hexagonal TiAl2(10-10) surface (P6_3/mmc), 8.8 Å thick film | HSEsol | theoretical band gap: 0.0 eV
cubic MgTiIrGa (F-43m), Nb substitutional on Ti, on 1 of 16 sublattice sites | PBEsol | theoretical widest gap near the Fermi level: 0.975 eV | theoretical gap between filled and empty levels: 0.000 eV
trigonal KInBr3 (P-3), Sr substitutional on K (9-fold site), on 1 of 8 sublattice sites | HSE06 | theoretical widest gap near the Fermi level: 2.033 eV | theoretical gap between filled and empty levels: 0.626 eV | net spin moment of the cell: 1 μB | largest spin moment on one atom: 0.219 μB
cubic Y2O3 (Ia-3), H substituting for O, 1 in 24 | evGW@r2SCAN | theoretical widest gap near the Fermi level: 3.650 eV | theoretical gap between filled and empty levels: 2.254 eV; vs lab value: undoped Y2O3 (cubic, Ia-3): band gap = 5.6 eV
rock-salt ScSe, B substitutional on Se, on 1 of 16 sublattice sites | PBEsol | density of states within about 0.4 eV of the Fermi level: 0.566 states/eV per atom
tetragonal CuCdHgAlS4 (I-4) | TASK | hole mass (harmonic mean over directions): 0.784 m_e
AuCuF6 (P21/c) | r²SCAN | shear modulus (Hill average): 20.35 GPa | Young's modulus (Hill average): 47.72 GPa | Poisson's ratio (Hill average): 0.172 | longitudinal speed of sound in a polycrystal: 3.062 km/s | transverse speed of sound in a polycrystal: 1.927 km/s | elastic Debye temperature: 260.9 K
rhombohedral Hf2Ta2C3 (R3m) | PET-OMAD-S (machine-learned potential) (remark: without LO-TO splitting) | highest zone-center phonon frequency: 676 cm-1